Simulation summary

Q: What does r2SCAN give for MgScTi$_{3}$V$_{3}$N$_{8}$ (Cm)?
A: The energy of formation is -1.63 eV per atom.